Computed values

[HSE06 on r2SCAN geometries] amorphous InGaZnO4 cooled from the melt at 3 K/ps, O atom (bonded to 2 In and 1 Zn; to 2 In, 1 Ga and 1 Zn without the defect; 2.95 Å from the defect) at an O vacancy holding one H (charge -1; as H on metal; the missing O was bonded to 2 In, 1 Ga and 1 Zn; nearest metals In at 1.3 Å, In at 2.1 Å, Ga at 2.3 Å, Zn at 2.7 Å and Ga at 3.4 Å) (remark: such values missed their lab check; a learned potential made the glass; metals trap two of the electrons, and in HSE06 such forms are almost never as stable as charge +1): NQCC C_Q for ¹⁷O = -3.04 MHz